PBEsol run on Al2NP [P3m1], +0.8% biaxial strain in the (11-20) plane finished: E_strained − E_unstrained = 1.254 meV atom⁻¹, mean in-plane stress σ_∥ (positive = tensile) = 1.824 GPa
MACE-MPA-0+D3(BJ) (machine-learned potential) run on CdI2-type vanadium diiodide [P-3m1], -1.5% uniaxial strain along [1-100] finished: E_strained − E_unstrained = 1.369 meV atom⁻¹, uniaxial stress (tension positive) = -0.902 GPa
PET-OMat-S (machine-learned potential) run on ZnCd3SSe2Te [Cm], +3% uniaxial strain along [010] finished: E_strained − E_unstrained = 3.656 meV atom⁻¹, uniaxial stress (tension positive) = 1.351 GPa
AM05 run on Al3B3As4Sb2 [P3m1], +0.75% biaxial strain in the (0001) plane (remark: doubtful: the k-mesh, or the interpolation on it, may be too coarse) finished: E_strained − E_unstrained = 0.567 meV atom⁻¹, mean in-plane stress σ_∥ (positive = tensile) = 0.759 GPa
r2SCAN run on K2BaSnI6 [R3], +1.6% uniaxial strain along [11-20], other dimensions held finished: E_strained − E_unstrained = 0.790 meV atom⁻¹, uniaxial stress (tension positive) = 0.321 GPa
r2SCAN run on fluorite-type strontium chloride, +1.2% biaxial strain in the (111) plane finished: E_strained − E_unstrained = 0.862 meV atom⁻¹, mean in-plane stress σ_∥ (positive = tensile) = 0.527 GPa
EAM (force field) run on AlCu [P6/mmm], -1.2% uniaxial strain along [1-100] finished: E_strained − E_unstrained = 0.656 meV atom⁻¹, uniaxial stress (tension positive) = -1.211 GPa
r2SCAN+SOC run on Na2ThP2 [P-3m1], +4.5% uniaxial strain along [0001], other dimensions held finished: E_strained − E_unstrained = 8.595 meV atom⁻¹, uniaxial stress (tension positive) = 2.219 GPa
MACE-MPA-0+D3(BJ) (machine-learned potential) run on Cu2Bi2O2SSe [P4mm], -2.4% uniaxial strain along [001] finished: E_strained − E_unstrained = 2.089 meV atom⁻¹, uniaxial stress (tension positive) = -1.661 GPa
PBEsol run on zinc-blende beryllium sulfide, -0.5% biaxial strain in the (111) plane finished: E_strained − E_unstrained = 0.544 meV atom⁻¹, mean in-plane stress σ_∥ (positive = tensile) = -1.180 GPa
EAM (force field) run on Zr2AgAl [P4/mmm], +1.5% uniaxial strain along [110] finished: E_strained − E_unstrained = 0.322 meV atom⁻¹, uniaxial stress (tension positive) = 0.354 GPa
PBEsol run on In3GaN4 [I-42m], +3% biaxial strain in the (001) plane finished: E_strained − E_unstrained = 11.44 meV atom⁻¹, mean in-plane stress σ_∥ (positive = tensile) = 4.152 GPa
PET-OMAD-S (machine-learned potential) run on Ti4ZnInO2 [P-6m2], +2.4% biaxial strain in the (10-10) plane finished: E_strained − E_unstrained = 12.26 meV atom⁻¹, mean in-plane stress σ_∥ (positive = tensile) = 5.751 GPa
MACE-MPA-0 (machine-learned potential) run on Zn5S2Se3 [Imm2], +1.2% uniaxial strain along [010] finished: E_strained − E_unstrained = 0.759 meV atom⁻¹, uniaxial stress (tension positive) = 0.905 GPa
PET-OMat-S (machine-learned potential) run on chalcopyrite copper aluminum diselenide [I-42d], +2.25% uniaxial strain along [110] finished: E_strained − E_unstrained = 2.508 meV atom⁻¹, uniaxial stress (tension positive) = 1.585 GPa
rigid-ion Morse (force field) run on tetragonal zirconia, +2% uniaxial strain along [100] (remark: doubtful) finished: E_strained − E_unstrained = 4.520 meV atom⁻¹, uniaxial stress (tension positive) = 6.458 GPa
GFN1-xTB (tight binding) run on omega-phase titanium, +2.4% uniaxial strain along [1-100], other dimensions held finished: E_strained − E_unstrained = 9.579 meV atom⁻¹, uniaxial stress (tension positive) = 4.916 GPa
PET-OMAD-S (machine-learned potential) run on InAlPAs [Pmm2], +3% biaxial strain in the (001) plane finished: E_strained − E_unstrained = 11.50 meV atom⁻¹, mean in-plane stress σ_∥ (positive = tensile) = 2.499 GPa
rVV10 run on γ-GeTe [Pnma], +1% biaxial strain in the (001) plane finished: E_strained − E_unstrained = 1.262 meV atom⁻¹, mean in-plane stress σ_∥ (positive = tensile) = 0.663 GPa
LDA run on CsKSb2SSe3 [P1], -2.25% biaxial strain in the (001) plane finished: E_strained − E_unstrained = 2.757 meV atom⁻¹, mean in-plane stress σ_∥ (positive = tensile) = -0.605 GPa
r2SCAN run on orthorhombic MgSiN2 [Pna21], +1.6% biaxial strain in the (001) plane finished: E_strained − E_unstrained = 6.886 meV atom⁻¹, mean in-plane stress σ_∥ (positive = tensile) = 6.332 GPa
PET-MAD-S 1.6+D3(BJ) (machine-learned potential) run on Al4PAs3 [P-4m2], +2% biaxial strain in the (001) plane finished: E_strained − E_unstrained = 5.818 meV atom⁻¹, mean in-plane stress σ_∥ (positive = tensile) = 2.085 GPa
MACE-MPA-0 (machine-learned potential) run on SiGe3 [R3m], +1.5% biaxial strain in the (0001) plane finished: E_strained − E_unstrained = 5.080 meV atom⁻¹, mean in-plane stress σ_∥ (positive = tensile) = 2.332 GPa
rev-vdW-DF2 run on CdI2-type silicon disulfide, +2.25% uniaxial strain along [11-20] finished: E_strained − E_unstrained = 5.034 meV atom⁻¹, uniaxial stress (tension positive) = 3.812 GPa